When the reaction OH* + Hacac → acac* + H2O (Hacac = acetylacetone (enol)) on β-Si3N4(0001) with 6.0 OH and 6.0 NH per nm² (1.50 nm² cell, gas at 10 Pa) is calculated with transition-state theory on rev-vdW-DF2//r2SCAN+rVV10 (remark: this method missed its lab check on sticking probabilities; the slab has a lower form), the Arrhenius E<sub>a</sub> of the reaction from the adsorbed state at 250 °C is 2.01 eV, the log10(k/s⁻¹) from the adsorbed state at 250 °C is -7.9, the log10 of the reverse rate constant in s⁻¹ at 250 °C is -2.5 and the log10 of the probability of reaction per gas-surface collision at 250 °C is -19.4.
When the reaction [C2H3O2]* + HfCpCl3 → Cl* + [C2H3O2]Hf(C5H5)Cl2* (HfCpCl3 = trichloro(cyclopentadienyl)hafnium) at a full inhibitor layer of acetic acid (bound by AcOH → C2H3O2* + ½ H2; 7.6 per nm²), less one molecule per cell, on bare Ru(0001) (1.57 nm² cell, gas at 10 Pa) is calculated with transition-state theory on optB88-vdW//r2SCAN+rVV10 (remark: not checked against measurements; with estimated vibrations), the Arrhenius E<sub>a</sub> of the reaction from the adsorbed state at 250 °C is 0.91 eV, the log10(k/s⁻¹) from the adsorbed state at 250 °C is 3.0, the log10 of the reverse rate constant in s⁻¹ at 250 °C is -3.4 and the log10 of the probability of reaction per gas-surface collision at 250 °C is -10.4.
When the reaction RuEt(CO)2* + H2 → RuH(CO)2* + C2H6 on methylated amorphous SiO2 (a model of SiOCH), with 2.8 Si-CH3 and 1.4 OH per nm², carrying the product of O-H* + RuCpEt(CO)2 → O-RuEt(CO)2* + CpH (1.45 nm² cell, gas at 10 Pa) is calculated with transition-state theory on optB88-vdW//r2SCAN+rVV10 (remark: not checked against measurements; one patch of a glass that a learned potential made; the adsorbed molecule has a nearly broken bond; the slab may have a lower form), the Arrhenius E<sub>a</sub> of the reaction from the adsorbed state at 250 °C is 0.05 eV and the log10(k/s⁻¹) from the adsorbed state at 250 °C is 11.9.
We ran transition-state theory on optB88-vdW//r2SCAN+rVV10 on the reaction Mo(CO)6 → Mo(CO)5* + CO* at a full inhibitor layer of octylphosphonic acid (bound by OctPO3H2 → PC8H18O3* + ½ H2; 5.4 per nm²), less one molecule per cell, on bare W(110) surface (1.48 nm² cell, gas at 10 Pa) (remark: not checked against measurements; from a constrained structure, not a true saddle; the inhibitors move aside, over an unknown barrier; the reference layer relaxed to a lower form; the top may be a constrained point on the way into the layer; with estimated vibrations) and found that its Arrhenius E<sub>a</sub> of the reaction from the adsorbed state at 250 °C is 4.18 eV, its log10(k/s⁻¹) from the adsorbed state at 250 °C is -28.2 and its log10 of the probability of reaction per gas-surface collision at 250 °C is -38.9.
We ran transition-state theory on HSE06-D3(BJ)//r2SCAN+rVV10 on the reaction [C2H3O2]* + Mo(CO)6 → [C2H3O2]Mo(CO)5* + CO at a full inhibitor layer of acetic acid (bound by AcOH + OH* → C2H3O2* + H2O; 5.4 per nm²), less one molecule per cell, on a-Al<sub>2</sub>O<sub>3</sub> (7.2 OH/nm²) (1.11 nm² cell, gas at 10 Pa) (remark: not checked against measurements; one patch of a glass that a learned potential made; the reference layer relaxed to a lower form; the slab has a lower form; with estimated vibrations) and found that its Arrhenius E<sub>a</sub> of the reaction from the adsorbed state at 250 °C is 1.30 eV, its log10(k/s⁻¹) from the adsorbed state at 250 °C is -0.3, its log10 of the reverse rate constant in s⁻¹ at 250 °C is 8.0 and its log10 of the probability of reaction per gas-surface collision at 250 °C is -10.6.
When the reaction IiPr → C9H15N2* + H* (by C-H scission, on the surface's metal atoms; IiPr = 1,3-diisopropylimidazol-2-ylidene) on bare TiN(100) (1.16 nm² cell, gas at 10 Pa) is calculated with transition-state theory on optB88-vdW//r2SCAN+rVV10 (remark: r2SCAN+rVV10 missed its lab check on sticking probabilities; crowded by its periodic images), the Arrhenius E<sub>a</sub> of the reaction from the adsorbed state at 250 °C is 1.56 eV and the log10(k/s⁻¹) from the adsorbed state at 250 °C is -2.8.